Simulation summary

| compound | space group | system | method | result |
|---|---|---|---|---|
| AlCoIrZr | F-43m, no. 216 | +2.4% biaxial strain in the (001) plane | GGA-PBEsol | near-Fermi-level density of states (DOS, window half-width ≈ 0.2 eV) 0.420 states/eV per atom; average v_F 3.374 10⁵ m/s; spin polarisation near the Fermi level 46.19 %; max. atomic spin moment m_s 0.950 μ_B; strain energy per atom 13.12 meV/atom; average of the two in-plane principal stresses (tension taken as positive) 5.885 GPa |
| KRbLaBiSe4 | P2/m | - | r²SCAN | unit-cell parameter a 7.588 Å; length of lattice vector b 4.384 Å; unit-cell parameter c 8.228 Å; density ρ 5.027 g/cc; mean nearest-neighbor separation 3.100 Å; conventional unit cell angle β 107.9 deg |